DFT results

With ωB97M-V/SMD//B3LYP-D4, we obtain for the aqueous reaction Si(NHSiH₃)(OH)₂-NHSiH₃ + F⁻ (Si–N cleavage, SiN_x cluster model) (3 extra explicit H2O, [etchant] = 1 M, associative pathway) (remark: this method missed its lab check; in ωB97M-V/SMD it lies below a neighboring minimum, so is no barrier from that side) a G(TS2) − G(separated reactants) for H transfer at 25 °C of 57.9 kJ/mol.
With ωB97M-V/SMD//B3LYP-D4, we obtain for the wet-etch step in which HF in water breaks the Si-O bond of the SiO₂ cluster model Si(OSiH₃)(OH)₂-OSiH₃ (4 extra explicit H2O, [etchant] = 1 M, associative pathway) (remark: this method missed its lab check; in ωB97M-V/SMD it lies below a neighboring minimum, so is no barrier from that side) a G(TS2) − G(separated reactants) for H transfer at 25 °C of 44.3 kJ/mol and a free energy at 25 °C of the third activated complex (cleavage of the Si-O bond) with the separated reactants taken as zero of 43.3 kJ/mol.
Calculations on the reaction in water of the HF₂⁻ anion with the silicon nitride model compound Si(NH₂)₂(OH)-NHSiH₃ to break the Si–N bond (3 extra explicit H2O, [etchant] = 1 M, associative pathway) with ωB97M-V/C-PCM//B3LYP-D4 (remark: this method missed its lab check; in ωB97M-V/SMD it lies below a neighboring minimum, so is no barrier from that side) yield a G(TS2) − G(separated reactants) for H transfer at 25 °C of 49.6 kJ/mol, a Gibbs free energy change at 25 °C from the isolated reactants to the third transition state (transfer of hydrogen) of 52.4 kJ/mol and a ΔG‡ of TS4 (Si–N bond scission) measured from the separated reactants at 25 °C of 14.0 kJ/mol.
With r2SCAN-D4/SMD//B3LYP-D4, we obtain for the aqueous cleavage of the Ge-F bond of [GeF4-F]⁻ by water (3 further explicit waters, in pure water, associative path) (remark: this method missed its lab check; in ωB97M-V/SMD it lies below a neighboring minimum, so is no barrier from that side) a G(TS2) − G(separated reactants) for H transfer at 25 °C of -32.3 kJ/mol.
Calculations on acid hydrolysis of the Si–O bond in the SiO₂ cluster model SiF₃-OSi(OSiH₃)₃ by aqueous H₃O⁺ (3 extra explicit H2O, [etchant] = 1 M, associative pathway) with ωB97M-V/SMD//B3LYP-D4 (remark: this method missed its lab check; in ωB97M-V/SMD it lies below a neighboring minimum, so is no barrier from that side; probably too high, as the hydronium must stay beside the bond) yield a G(TS2) − G(separated reactants) for H transfer at 25 °C of 56.2 kJ/mol.
With PBE0-D3(BJ)/SMD//B3LYP-D4, we obtain for aqueous Si–C hydrolysis by H2O in SiC or SiCO modeled as a Si(CH₂SiH₃)₂F-CH₂SiH₃ cluster (neat H₂O, associative path, 3 added explicit H₂O) (remark: this method missed its lab check; in ωB97M-V/SMD it lies below a neighboring minimum, so is no barrier from that side) a G(TS2) − G(separated reactants) for H transfer at 25 °C of 108.6 kJ/mol.
Calculations on the aqueous cleavage of the Ge-O bond of GeH2(SiH3)-OH (a cluster model of SiGe) by HCl (3 further explicit waters, etchant at 1 mol/L, its parts already together, associative path) with PBE0-D3(BJ)/SMD//B3LYP-D4 (remark: this method missed its lab check; no saddle was found, so a constrained structure stands in for it; in ωB97M-V/SMD it lies below a neighboring minimum, so is no barrier from that side) yield a ΔG of TS2 vs. separated reactants (Ge–O cleavage, 25 °C) of -3.1 kJ/mol.
Calculations on the aqueous cleavage of the Si-H bond of Si(SiH3)3-H (a cluster model of silicon) by OH⁻ with N(CH3)4⁺ (3 extra explicit H2O, [preassociated etchant] = 1 M, associative mechanism) with r2SCAN-D4/SMD//B3LYP-D4 (remark: this method missed its lab check; in ωB97M-V/SMD it lies below a neighboring minimum, so is no barrier from that side) yield a ΔG of TS2 vs. separated reactants (Si–H cleavage, 25 °C) of 69.2 kJ/mol.
With r2SCAN-D4/SMD//B3LYP-D4, we obtain for the aqueous cleavage of the Si-Sn bond of SiH3-SnH3 (a cluster model of SiGeSn) by HF (3 further explicit waters, etchant at 1 mol/L, associative path) (remark: this method missed its lab check; no saddle was found, so a constrained structure stands in for it) a ΔG of TS2 vs. separated reactants (Si–Sn cleavage, 25 °C) of 76.3 kJ/mol.
Calculations on the aqueous cleavage of the Ge-Ge bond of Ge(GeH3)2F-GeH3 (a cluster model of germanium) by F⁻ (3 further explicit waters, etchant at 1 mol/L, associative path) with LC-ωPBE-D3(BJ)/SMD//B3LYP-D4 (remark: this method missed its lab check; the vibrations don't confirm a saddle) yield a Gibbs energy of the second transition state relative to the separated reactants (Ge-O forms and Ge-Ge breaks, 25 °C) of 141.5 kJ/mol.
Calculations on Si-Ge bond breaking by OH⁻(aq) in SiGe modeled as a SiH(OH)₂-GeH₃ cluster (3 extra explicit H2O, [etchant] = 1 M, associative pathway) with PBE0-D3(BJ)/SMD//B3LYP-D4 (remark: this method missed its lab check; in ωB97M-V/SMD it lies below a neighboring minimum, so is no barrier from that side) yield a ΔG of TS2 vs. separated reactants (Si–Ge cleavage, 25 °C) of 10.3 kJ/mol.
With r2SCAN-D4/SMD//B3LYP-D4, we obtain for the aqueous oxidation of the Si-Sb bond of SiH2(OH)-SbH2 (a cluster model of antimony-doped silicon) by peracetic acid (multistep oxidation in 1 M etchant with 3 extra explicit solvent waters) (remark: this method missed its lab check; in ωB97M-V/SMD it lies below a neighboring minimum, so is no barrier from that side) a G(TS2) − G(separated reactants) for H transfer at 25 °C of -230.5 kJ/mol.
With r2SCAN-D4/SMD//B3LYP-D4, we obtain for aqueous-phase Si–Cl bond breaking by F⁻ attack on a Si(SiH₃)₃–Cl cluster representing silicon after halogen etching (2 extra explicit H2O, [etchant] = 1 M, associative pathway) (remark: this method missed its lab check; no saddle was found, so a constrained structure stands in for it) a ΔG of TS2 vs. separated reactants (Si–Cl cleavage, 25 °C) of 9.5 kJ/mol.
With PBE0-D3(BJ)/SMD//B3LYP-D4, we obtain for the aqueous cleavage of the B-O bond of B(OH)2-OSi(OH)3 (a cluster model of borosilicate glass) by water (helped by NH4⁺) (3 extra explicit H2O, [etchant] = 1 M, associative pathway) (remark: this method missed its lab check; in ωB97M-V/SMD it lies below a neighboring minimum, so is no barrier from that side) a G(TS2) − G(separated reactants) for H transfer at 25 °C of 39.9 kJ/mol.
With r2SCAN-D4/SMD//B3LYP-D4, we obtain for the acetic acid attack in water that cleaves the Hf–O bond of a Hf(OH)₃-OHf(OH)₃ cluster used to model HfO₂ (extra explicit waters: 3, etchant: 1 M, path: new group binds to the metal first) (remark: this method missed its lab check; in ωB97M-V/SMD it lies below a neighboring minimum, so is no barrier from that side; includes the metal's uptake of water; the metal may hold too few waters; forms with a further bridge, which can be much lower, were left out) a G(TS2) − G(separated reactants) for H transfer at 25 °C of -110.1 kJ/mol.
With ωB97M-V/C-PCM//B3LYP-D4, we obtain for the aqueous cleavage of the Ge-O bond of Ge(OH)3-OH by H2O2 (keeping its O-O bond) (3 extra explicit H2O, [etchant] = 1 M, associative pathway) (remark: this method missed its lab check; in ωB97M-V/SMD it lies below a neighboring minimum, so is no barrier from that side) a G(TS2) − G(separated reactants) for H transfer at 25 °C of 43.6 kJ/mol.